Calculated properties

When ordered Mg0.5Cd0.5Te0.5S0.5 (space group Pm, no. 6) ([001], [010] shear strain component = +5.4%) is calculated with DFT (PBEsol), the elastic strain energy is 2.973 meV atom⁻¹ and the shear stress τ is 0.623 GPa.

When zincblende aluminum nitride (-1% [111] uniaxial strain) is calculated with PBEsol+D3(BJ), the elastic strain energy is 1.429 meV atom⁻¹ and the σ (uniaxial, tension positive) is -4.202 GPa.

We ran MACE-MPA-0 (machine-learned potential) on Ge3Si6C (space group Cm, no. 8) (-3% [001] uniaxial strain) and found that its elastic strain energy is 7.869 meV atom⁻¹ and its σ (uniaxial, tension positive) is -4.449 GPa.

When ZrTa2Rh9 (space group P-3m1) (-1% uniaxial strain along [11-20]) is calculated with PET-OMat-S (machine-learned potential), the elastic strain energy is 1.749 meV atom⁻¹ and the σ (uniaxial, tension positive) is -3.820 GPa.

When rock-salt SrS (space group Fm-3m) (+0.8% uniaxial strain along [111]) is calculated with DFT (r2SCAN), the elastic strain energy is 0.345 meV atom⁻¹ and the σ (uniaxial, tension positive) is 0.570 GPa.

When ordered GaAs0.5Sb0.5 (space group Cm, no. 8) (+1.5% [100] uniaxial strain) is calculated with DFT (r2SCAN), the elastic strain energy is 2.054 meV atom⁻¹ and the σ (uniaxial, tension positive) is 1.701 GPa.

When K2NiF4-type barium orthostannate (+1% [110] uniaxial strain) is calculated with DFT (r2SCAN), the elastic strain energy is 0.815 meV atom⁻¹ and the σ (uniaxial, tension positive) is 1.575 GPa.

We ran DFT (PBEsol) on ordered Mg0.2Cd0.4Zn0.4O (space group R3m, no. 160) (+2% isotropic strain within the (10-10) plane) and found that its elastic strain energy is 5.268 meV atom⁻¹ and its average in-plane stress (tensile positive) is 3.144 GPa.

When Bi2SrO6 (space group P-31m, no. 162) (+4.5% isotropic strain within the (10-10) plane) is calculated with PET-MAD-S 1.6 (machine-learned potential), the elastic strain energy is 24.20 meV atom⁻¹ and the average in-plane stress (tensile positive) is 4.905 GPa.

When Hf4IrAu (space group P4/mmm) (+3% uniaxial strain along [001]) is calculated with DFT (PBEsol) (remark: doubtful), the elastic strain energy is 5.365 meV atom⁻¹.

When ordered In0.2Ga0.2Al0.6N (space group R3m, no. 160) (-1.5% isotropic strain within the (0001) plane) is calculated with DFT (r2SCAN), the elastic strain energy is 7.543 meV atom⁻¹ and the average in-plane stress (tensile positive) is -6.855 GPa.

We ran DFT (r2SCAN) on ordered Mg0.25Cd0.25Zn0.5S (space group P-42m, no. 111) (-1% isotropic strain within the (001) plane) and found that its elastic strain energy is 0.983 meV atom⁻¹ and its average in-plane stress (tensile positive) is -0.735 GPa.

When GaSc2YN4 (space group Cmmm, no. 65) (-1.6% isotropic strain within the (001) plane) is calculated with DFT (r2SCAN), the elastic strain energy is 8.085 meV atom⁻¹ and the average in-plane stress (tensile positive) is -6.768 GPa.

We ran DFT (r2SCAN) on Sn3Ge4C (space group P3m1) (+1% uniaxial strain along [0001]) and found that its elastic strain energy is 1.121 meV atom⁻¹ and its σ (uniaxial, tension positive) is 1.499 GPa.

When ferroelectric orthorhombic hafnium oxide (-2% isotropic strain within the (100) plane) is calculated with SCAN+rVV10, the elastic strain energy is 13.56 meV atom⁻¹ and the average in-plane stress (tensile positive) is -9.370 GPa.

We ran PET-MAD-S 1.6 (machine-learned potential) on AgCuTl2S4 (space group I-42m) (+2.4% biaxial strain in the (001) plane) and found that its elastic strain energy is 4.049 meV atom⁻¹ and its average in-plane stress (tensile positive) is 1.135 GPa.

When gallium nitride (GaN) (uniaxially strained by +2.4% along [11-20], zero transverse strain) is calculated with DFT (r2SCAN), the elastic strain energy is 6.830 meV atom⁻¹ and the σ (uniaxial, tension positive) is 8.097 GPa.

We ran GFN1-xTB (tight binding) on ordered PbSe0.5S0.25Te0.25 (space group Cm, no. 8) (-1% [001] uniaxial strain) and found that its elastic strain energy is 0.374 meV atom⁻¹ and its σ (uniaxial, tension positive) is -0.491 GPa.

When barium disulfide (BaS2) (space group Immm, no. 71) (+3.6% isotropic strain within the (010) plane) is calculated with DFT (r2SCAN), the elastic strain energy is 13.43 meV atom⁻¹ and the average in-plane stress (tensile positive) is 1.873 GPa.

When 2H-silver aluminate (+3% [0001] uniaxial strain) is calculated with PBEsol+D3(BJ), the elastic strain energy is 14.04 meV atom⁻¹ and the σ (uniaxial, tension positive) is 13.65 GPa.

We ran PET-OMat-S (machine-learned potential) on ordered K0.5Na0.5BaBr3 (space group R3, no. 146) (+0.75% isotropic strain within the (0001) plane) and found that its elastic strain energy is 0.316 meV atom⁻¹ and its average in-plane stress (tensile positive) is 0.158 GPa.

When foordite (tin niobate) (-2.4% [100] uniaxial strain) is calculated with SevenNet-0 (machine-learned potential), the elastic strain energy is 2.508 meV atom⁻¹ and the σ (uniaxial, tension positive) is -2.481 GPa.

We ran DFT-LDA on AlInS3 (space group R3m, no. 160) ((0001)-plane biaxial strain: +2.25%, cell clamped out of plane) and found that its elastic strain energy is 9.860 meV atom⁻¹ and its average in-plane stress (tensile positive) is 3.298 GPa.

We ran WC on ordered Ta0.5Nb0.5CoSi (space group P-4m2, no. 115) (+1.5% isotropic strain within the (001) plane) and found that its elastic strain energy is 7.857 meV atom⁻¹ and its average in-plane stress (tensile positive) is 5.696 GPa.